tetragonal Fr₂NaLiS₂ (P4̄m2)
functional: GGA-PBEsol
volume per atom: 28.4 Å3/atom

trigonal Pd₂BiTe₃ (P3̄m1)
functional: HSE
volume per atom: 25.3 Å3/atom

Cr4Co8Sn3Si (R-3m)
functional: SevenNet-l3i5 (machine-learned potential)
volume per atom: 12.9 Å3/atom

cubic TiRhCoCd (F4̄3m)
functional: SevenNet-0 (machine-learned potential)
volume per atom: 14.9 Å3/atom